{"formula": "hydrogen-terminated silicon (111) surface (one H per topmost atom) after replacing 5.2 hydrogen atoms per square nanometer with fluorine", "case": "recoil ejection of F from the surface, momentum imparted along the outward normal to the topmost atom, F, held to the surface by 1 F-Si bond, 1.15 nm² surface cell at 0 K", "xc": "r²SCAN molecular dynamics", "remark": "this method missed its lab check on differences between elements' cohesive energies", "critical recoil energy [eV]": 6.59, "recoil-threshold to frozen-atom-removal energy ratio": 1.14}